Computed values

* SnSSe (P3m1), As-on-Se substitution (As_Se) (site 2 of 3), site fraction 1/12: LAK (remark: doubtful: the moment doesn't fit the electron count, so bands are partly filled on this k-mesh) net spin moment of the cell 0.778 μB, largest spin moment on one atom 0.196 μB
* SnGeSiN4 (Imma), Ga-on-Ge substitution (Ga_Ge), site fraction 1/4: LDA (remark: doubtful: the moment doesn't fit the electron count, so bands are partly filled on this k-mesh) net spin moment of the cell 0.589 μB, largest spin moment on one atom 0.099 μB
* In4TeSe2S (P3m1), neutral In monovacancy (V_In) (site 3 of 4), 32-atom supercell: vdW-DF2 (remark: doubtful) net spin moment of the cell 0.492 μB, largest spin moment on one atom 0.059 μB
* rhombohedral potassium niobate, Sr-on-K substitution (Sr_K), x_Sr = 25%: vdW-DF-cx (remark: doubtful) net spin moment of the cell 0.000 μB, largest spin moment on one atom 0.000 μB
* Sn3Ge4Si5 (P3m1), neutral Si monovacancy (V_Si) (site 4 of 5), 36-atom supercell: RPBE (remark: doubtful) net spin moment of the cell 0.000 μB
* sodium tin phosphide (NaSnP) (P63mc), neutral native P interstitial (P_i), 24-atom supercell: LAK net spin moment of the cell 1 μB, largest spin moment on one atom 0.194 μB